Calculated properties

| Formula | Symmetry | Functional | Remark | Bulk modulus K [GPa] |
|---|---|---|---|---|
| RuPt7 | Fm-3m | PBEsol | - | 295 |
| LiZn2AlSe4 | I-4 | PET-MAD-S 1.6 (machine-learned potential) | - | 50 |
| In2 Ni1 | I4/mcm | PET-OMat-S (machine-learned potential) | - | 57 |
| Hg1 Se3 Zn2 | Cc | PBEsol | - | 60 |
| Al2Si2O7 | C2/m | PBEsol | - | 200 |
| thortveitite-type cadmium pyrovanadate | - | PET-OMAD-S (machine-learned potential) | - | 91 |
| Rh3 Ru1 Sr8 | Pm-3m | PBEsol | - | 35 |
| Ag2AlGaS4 | I-4 | PBEsol | - | 74 |
| Li2TiO3 | Imm2 | PET-MAD-S 1.6 (machine-learned potential) | - | 114 |
| Ag2 Ge1 Hg1 S2 Te2 | C2 | MACE-MPA-0 (machine-learned potential) | - | 37 |
| Mn1 Rh2 Ta1 | P4/mmm | PBEsol | - | 238 |
| Hg3 S4 Te2 Zn3 | Cm | PBEsol | - | 57 |
| Pd2CuZn | C2/m | PBEsol | - | 172 |
| Ge3 O8 W1 | Immm | PBEsol | - | 198 |
| Pt1 Rh1 V1 W1 | Pmmm | HSE06 | - | 303 |
| Al6 As3 Ga1 N4 | R3m | SevenNet-0 (machine-learned potential) | doubtful: it relaxed to a cell whose proportions differ from the given one's by over 8% | 94 |
| Ga3 V1 Zn3 | R-3m | PET-MAD-S 1.6 (machine-learned potential) | - | 93 |
| Ag1 Pt1 Zr1 | I4mm | HISS | - | 157 |
| Al2 Fe1 Si1 | P63/mmc | SevenNet-l3i5 (machine-learned potential) | - | 133 |
| P4 Ru1 Sn4 | P1 | PET-MAD-S 1.6 (machine-learned potential) | - | 87 |
| As2 Cs1 Rb1 Zn2 | P-3m1 | SevenNet-l3i5 (machine-learned potential) | - | 23 |
| Mg4 O1 P2 | I4/mmm | LDA | - | 93 |
| As2 Ba1 Mg2 | C2/m | PBEsol | - | 49 |
| Ag1 Na1 Te1 | P4/nmm | PBEsol | - | 33 |